Simulation summary

thortveitite-type calcium pyroarsenate was studied in r²SCAN+rVV10, where its G equals 38 GPa and its elastic modulus equals 101 GPa.
lutetium platinum silicide (LuPt$_{2}$Si$_{2}$) (space group Cmme, No. 67) was studied in r²SCAN, where its G equals 41.8 GPa and its elastic modulus equals 116 GPa.